First-principles data

crystal & system & theory & remark & mean θ$_{tilt}$ (tail axis to surface normal) [°] \\
\hline
Si(111), with one OH on each top Si atom & ordered monolayer of the silanetriol C8H20O3Si (O-H* + R-Si(OH)3 → O-Si(OH)2R* + H2O, R = octyl), molecules packed at 3.91 per nm², 2 to a cell & rev-vdW-DF2 & this kind of calculation missed its lab check; such tilts were far too large; the silanes aren't cross-linked & 43 \\
bare Pt(111) surface & ordered monolayer of the alkyne C8H6 (R-C≡CH → RCC* + ½ H2, R = phenyl), molecules packed at 4.28 per nm², 2 to a cell & rev-vdW-DF2 & this kind of calculation missed its lab check; such tilts were far too large & 20.5 \\
uncovered (110) surface of GeO$_2$ with the rutile structure & ordered monolayer of the amine C6H7N (R-NH2 → RNH2*, R = phenyl), molecules packed at 4.2 per nm², 3 to a cell & rev-vdW-DF2 & this kind of calculation missed its lab check; sensitive to the slab's thickness; such tilts were far too large; not every molecule is bonded to the surface & 38.7 \\
clean AlN(10$\bar{1}$0) & ordered monolayer of the phosphonic acid C12H11O3P (R-PO(OH)2 → RPO3H* + H*, R = biphenyl-4-yl, H* on a surface anion), molecules packed at 2.59 per nm², 2 to a cell & rev-vdW-DF2 & this kind of calculation missed its lab check; such tilts were far too large; protons moved, so the layer isn't quite the equation's product & 56 \\
clean MgO(100) & ordered monolayer of the thiol C12H26S (R-SH → RS* + H*, R = dodecyl, H* on a surface anion), molecules packed at 3.25 per nm², 2 to a cell & rev-vdW-DF2 & this kind of calculation missed its lab check; such tilts were far too large; protons moved, so the layer isn't quite the equation's product & 56 \\
bare Ta(110) surface & ordered monolayer of the phosphonic acid C6H7O3P (R-PO(OH)2 → RPO3H* + ½ H2, R = phenyl), molecules packed at 4.35 per nm², 2 to a cell & rev-vdW-DF2 & this kind of calculation missed its lab check; such tilts were far too large; a ring has leant over, and binds through its carbons; a proton has passed between the heads, so the equation gives their average form & 71.5 \\
bare Ru(0001) surface & ordered monolayer of the phosphonic acid C7H9O3P (R-PO(OH)2 → RPO3H* + ½ H2, R = benzyl), molecules packed at 4.54 per nm², 2 to a cell & rev-vdW-DF2 & this kind of calculation missed its lab check; such tilts were far too large & 51.5 \\
bare Cu2O(111) & ordered monolayer of the carboxylic acid C7HF5O2 (R-COOH → RCOO* + H*, R = pentafluorophenyl, H* on a surface anion), 3.23 molecules per nm², 2 per cell & rev-vdW-DF2 & this kind of calculation missed its lab check; such tilts were far too large; a non-stoichiometric surface may be more stable; includes a rearrangement of the surface & 38.5 \\
uncovered (110) surface of SnO$_2$ with the rutile structure & ordered monolayer of the sulfonic acid C10H5F17O3S (R-SO3H → RSO3* + H*, R = 1H,1H,2H,2H-perfluorodecyl, H* on a surface anion), molecules packed at 3.11 per nm², 2 to a cell & rev-vdW-DF2 & this kind of calculation missed its lab check; sensitive to the slab's thickness; such tilts were far too large & 31 \\
bare β-Ga2O3(010) & ordered monolayer of the thiol C6H6S (R-SH → RS* + H*, R = phenyl, H* on a surface anion), 2.91 molecules per nm², 2 per cell & rev-vdW-DF2 & this kind of calculation missed its lab check; such tilts were far too large & 50 \\
bare rutile TiO2(110) & ordered monolayer of the phosphonic acid C11H23O3P (R-PO(OH)2 → RPO3H* + H*, R = undec-10-enyl, H* on a surface anion), 5.23 molecules per nm², 2 per cell & rev-vdW-DF2 & this kind of calculation missed its lab check; sensitive to the slab's thickness; such tilts were far too large; not every molecule is bonded to the surface; protons moved, so the layer isn't quite the equation's product & 23.5 \\
clean β-Mo$_2$N-structure W$_2$N(001), tetragonal phase & ordered monolayer of the carboxylic acid C5H10O2 (R-COOH → RCOO* + ½ H2, R = butyl), molecules packed at 3.64 per nm², 2 to a cell & rev-vdW-DF2 & this kind of calculation missed its lab check; such tilts were far too large & 68 \\
bare (1$\bar{1}$02) surface of α-Al$_2$O$_3$ & ordered monolayer of the thiol C6H6S (R-SH → RS* + H*, R = phenyl, H* on a surface anion), molecules packed at 2.74 per nm², 2 to a cell & rev-vdW-DF2 & this kind of calculation missed its lab check; such tilts were far too large & 72.5 \\
bare Rh(111) surface & ordered monolayer of the carboxylic acid C12H22O2 (R-COOH → RCOO* + ½ H2, R = undec-10-enyl), molecules packed at 4.6 per nm², 2 to a cell & rev-vdW-DF2 & this kind of calculation missed its lab check; such tilts were far too large & 39.5 \\
bare Nb(110) & ordered monolayer of the carboxylic acid C7H6O2 (R-COOH → RCOO* + ½ H2, R = phenyl), 4.34 molecules per nm², 2 per cell & rev-vdW-DF2 & this kind of calculation missed its lab check; such tilts were far too large; a carboxylate has bent over, and binds through its carbon too & 17 \\
bare Cu(111) surface & ordered monolayer of the carboxylic acid C8H8O2 (R-COOH → RCOO* + ½ H2, R = benzyl), molecules packed at 4.55 per nm², 2 to a cell & rev-vdW-DF2 & this kind of calculation missed its lab check; such tilts were far too large & 44 \\
bare tetragonal SrTiO3(001), SrO-ended & ordered monolayer of the phosphonic acid C8H19O3P (R-PO(OH)2 → RPO3H* + H*, R = octyl, H* on a surface anion), 4.95 molecules per nm², 3 per cell & rev-vdW-DF2 & this kind of calculation missed its lab check; such tilts were far too large & 25.7 \\
bare RuO2(110) & ordered monolayer of the sulfonic acid C12H26O3S (R-SO3H → RSO3* + H*, R = dodecyl, H* on a surface anion), 3.4 molecules per nm², 2 per cell & rev-vdW-DF2 & this kind of calculation missed its lab check; r2SCAN+rVV10's magnetism here may be an artefact; such tilts were far too large; without spin, though the layer may be magnetic & 54 \\
clean RuAl(110) & ordered monolayer of the alkyne C20H38 (R-C≡CH → RCC* + ½ H2, R = octadecyl), molecules packed at 5.32 per nm², 2 to a cell & rev-vdW-DF2 & this kind of calculation missed its lab check; r2SCAN+rVV10's magnetism here may be an artefact; such tilts were far too large & 24.5 \\